| Compound | Theory | Remark | Result |
|---|---|---|---|
| the reaction CNH2* → CNH* + H* on N-terminated ε-TaN(10-11) | r2SCAN+rVV10//rev-vdW-DF2 | the same calculation in rev-vdW-DF2 missed its lab check | ETS − EIS, with the adsorbed reactant as initial state 1.12 eV |
| reaction of WCl₅ with CH₃OH to form W(CH₃O)Cl₄ and HCl in the gas phase | transition-state theory with Eckart tunneling on ωB97M-V//ωB97X-D3(BJ) | this method missed its lab check on rates; overstated, as the saddle lies below the reactants; strong spin-orbit coupling is left out | log₁₀ of the second-order rate constant (cm³ molecule⁻¹ s⁻¹) in the infinite-pressure limit at 100 °C -12.9; log₁₀ of the second-order rate constant (cm³ molecule⁻¹ s⁻¹) in the infinite-pressure limit at 200 °C -13.1; log₁₀ of the second-order rate constant (cm³ molecule⁻¹ s⁻¹) in the infinite-pressure limit at 300 °C -13.2; log₁₀ of the second-order rate constant (cm³ molecule⁻¹ s⁻¹) in the infinite-pressure limit at 400 °C -13.2 |